Calculated properties

| Compound | Symmetry | System | Theory | Remark | Result |
|---|---|---|---|---|---|
| N2O adsorbed on Mo(110) precovered with 2.3 (Cp) per nm² | - | 1.75 nm² cell | rev-vdW-DF2 | this method missed its lab check on clean surfaces; an adsorbed state may be short-lived; it may split as it lands | adsorption energy, with more negative values meaning stronger binding -3.26 eV |
| the reaction CO2* → CO* + O* on Ru/Si-terminated CsCl-type RuSi(110) precovered with 12.3 O per nm² | - | 0.97 nm² cell | rev-vdW-DF2 | not checked against measurements; the surface itself rearranges; the layer rearranges into a lower form than its reference; the layer rearranges into a higher form than its reference, and a lower one may exist; the layer has a lower arrangement that the search missed; the search may have missed a lower arrangement of the layer; may include a further rebuilding of the surface | ΔEr (each adsorbed species calculated separately) -0.34 eV |
| aluminum | #225 | Ar at a vacancy trap site | r²SCAN+rVV10 on rescaled r²SCAN geometries | not checked against measurements; the small cell strains the interstitial, raising its energy | log10 of the vacancy concentration per host atom required to trap 50% of the Ar at 100 °C -51.0; log10 of the vacancy concentration per host atom required to trap 50% of the Ar at 400 °C -27.8; log10 of the vacancy concentration per host atom required to trap 50% of the Ar at 800 °C -17.1 |
| ruthenium aluminide | #221 | rearranged defect that replaces one Al with O | RPBE + defect scattering theory | not checked against measurements; it's magnetic in only some functionals | Δρ0/c in the dilute limit 16.0 μΩ cm per at.% |
| subsurface F interstitial in Pd(111) | - | 1.7 F atoms/nm², most stable site 2.15 to 4.3 Å deep | RPBE on rescaled rev-vdW-DF2 geometries | the same calculation in rev-vdW-DF2 missed its lab check on pure metals; a host atom moved far off its site | absorption energy E_abs of F referenced to HF(g) − 1/2 H2(g) (negative when exothermic) 3.49 eV; E − E(F on surface) 2.79 eV |
| bixbyite In2O3 exposing an adsorbate-free (111) plane | - | surface O atom (bonded to 3 In, and to B of the adsorbate; 0.2 Å above the adsorbate-free surface's top heavy atom) beside reacted BCl3 (split into BCl2 (on O) and Cl (on In)), coverage 0.56 per nm² | r²SCAN ΔSCF on r²SCAN+rVV10 geometries | its lab check passed, but had no case like this; other products may be lower | O 1s core-level binding energy (CLBE, from the surface's pre-adsorption vacuum level, aligned to one measured peak) 536.77 eV; O 1s binding energy shift relative to the substrate peak 1.83 eV; O 1s initial-state shift vs. the substrate line 0.94 eV; relaxation contribution to the O 1s chemical shift with respect to the substrate peak 0.89 eV |
| zinc-blende boron nitride | - | nitrogen-on-boron antisite (NB), net spin 1 μB at charge +1 and 0 μB at charge 0 | HISS | such values missed their lab check | reorganization energy in charge state +1, from the optimized geometry of charge state 0 1.06 eV; dimensionless Huang–Rhys coupling constant S for the defect relaxing in charge state +1 from its charge 0 geometry 10; effective phonon energy at charge +1, +1/0 configuration coordinate 96 meV; reorganization energy in charge state 0, from the optimized geometry of charge state +1 1.03 eV; dimensionless Huang–Rhys coupling constant S for the defect relaxing in charge state 0 from its charge +1 geometry 12; effective phonon energy at charge 0, +1/0 configuration coordinate 83 meV |
| gas-phase protolysis Rh(EtCp)(chd) + HI → Rh(chd)I + EtCpH | - | EtCpH: 1-ethylcyclopentadiene, chd: 1,3-cyclohexadiene | transition-state theory with Eckart tunneling on ωB97M-V//ωB97X-D3(BJ) | this method missed its lab check on rates | decadic logarithm of the fraction of reactive collisions in the infinite-pressure limit at 100 °C -12.6; decadic logarithm of the fraction of reactive collisions in the infinite-pressure limit at 200 °C -10.9; decadic logarithm of the fraction of reactive collisions in the infinite-pressure limit at 300 °C -9.7; decadic logarithm of the fraction of reactive collisions in the infinite-pressure limit at 400 °C -8.9 |